When NbFeB [Pmma] is calculated with r²SCAN, the magnetization M is 0.00 μB per atom.
We ran r2SCAN+rVV10 on monoclinic PuAgNaCl$_{5}$ [#15] and found that its magnetization M is 0.62 μB per atom.